Simulation summary

scandium monogermanide [C2/c, #15], arsenic at the germanium position (AsGe), sublattice concentration 1/14 by HSE06 (remark: doubtful: it includes the strain energy of another functional's geometry) -> substitution energy -0.53 eV
CuLaS2 [P21/c, #14], selenium at the sulfur position (SeS) (3-fold site), sublattice concentration 1/16 by DD-RSH-CAM+SOC -> calculated largest Eg near the Fermi energy 2.365 eV, calculated occupied-unoccupied gap 2.365 eV
Al8Ir2V [Immm, #71], (001) face, thickness t = 11.1 Å by GGA-PBEsol -> mean density of states in a window of roughly ±0.2 eV centred on EF 0.464 states/eV per atom
VMgO3 [Cmcm, #63], (010) face, thickness t = 20.3 Å by r2SCAN+rVV10 -> E_vac − E_CBM 3.74 eV